First-principles data

the reaction CH3OH* → CH2OH* + H* on Mo(321) precovered with 2.4 (Cp) per nm², 1.67 nm² cell / RPBE//rev-vdW-DF2 (remark: the layer has a lower arrangement that the search missed; the clean surface's cell may differ in width) / change in transition-state energy from the clean surface, with both energies relative to the gas 0.93 eV
C at an interstitial site near the interface between (11-20)-oriented 4H-SiC and its SiO2 overlayer, 0.7 Å into the amorphous SiO2 from interface 2, bonded to 1 C + 1 O at charge +2, bonded to 1 C + 1 O + 1 Si at charge -2 / HSE06 (remark: one site in one model; one charge is only metastable; this method missed its lab check) / optical charge-transition level from charge -2 to -1, relative to the 4H-SiC VBM 3.54 eV / structural relaxation energy after vertical charging, q = -2 to q = -1 0.59 eV / mass-weighted structural difference between the equilibrium geometries in charge states -1 and -2 1.6 amu^½ Å